[r2SCAN+D4+SOC] CsRb4Br5 (Immm) (remark: doubtful: it includes the strain energy of another functional's geometry): formation energy = -2.1 eV/atom
[DFT (PBEsol)] Ni4Si (I4/m), substitutional Zn impurity at the Ni site (ZnNi), 25% Zn doping: density of states within about 0.4 eV of the Fermi level = 0.503 states/eV per atom